K2AuCl4 in P4/mmm, tetragonal by r2SCAN+rVV10 → electron band mass 7.30 m₀
C2H8N2O3 in Pna2_1, orthorhombic by r2SCAN+rVV10 → electron band mass 20.00 m₀
CuAlTeS in Cc, monoclinic by r²SCAN → electron band mass 0.32 m₀
Rb2Sn2BiAs in P3m1, trigonal by r2SCAN+rVV10 → electron band mass 0.36 m₀
NaLiRuCl6 in P-31c, trigonal by r²SCAN → electron band mass 17.00 m₀
C4H8Cl2N8Zn in P-1 by r2SCAN+rVV10 → electron band mass 4.40 m₀
BaPm2PdO5 in P4/mbm, tetragonal by r²SCAN → electron band mass 3.40 m₀
MnInGaF6 in P312, trigonal by r2SCAN+U → electron band mass 0.52 m₀
C10H6Br6HgN2 in C2/m by r2SCAN+rVV10 → electron band mass 3.50 m₀
TlYZnSe3 in Cmcm, orthorhombic by r2SCAN+rVV10 → electron band mass 0.68 m₀
RaCrP2O7 in P-1, triclinic by r2SCAN+U → electron band mass 41.00 m₀
CuZn2SeO6 in C2/c by r²SCAN → electron band mass 0.35 m₀
NaScSnCl6 in P-31c by r2SCAN+rVV10 → electron band mass 1.50 m₀
Ba3Cr2NpO9 in P-3m1 by r2SCAN+U → electron band mass 31.00 m₀
Na2BiAsTe4 in P2/m, monoclinic by r2SCAN+rVV10 → electron band mass 0.16 m₀
Cu2ZrSe2S in C2/m, monoclinic by r²SCAN → electron band mass 0.78 m₀
Bi2ZnSe4 in C2/m, monoclinic by r2SCAN+rVV10 → electron band mass 0.27 m₀
LiCrPO4 in P21/m by r2SCAN+U → electron band mass 11.00 m₀
orthorhombic Tb2TiO5 by r²SCAN → electron band mass 2.50 m₀
ordered Cs0.5Rb0.375Na0.125F in R-3m, rhombohedral by r²SCAN → electron band mass 0.46 m₀
CsLiSO3·2H2O in Cm, monoclinic by r²SCAN → electron band mass 1.20 m₀
BaMnMo2O8 in R-3, rhombohedral by r2SCAN+U → electron band mass 11.00 m₀
C8H13NO6 in P2_1, monoclinic by r2SCAN+rVV10 → electron band mass 25.00 m₀
Cs2RbZrCl6 in R-3m, rhombohedral by r2SCAN+rVV10 → electron band mass 2.60 m₀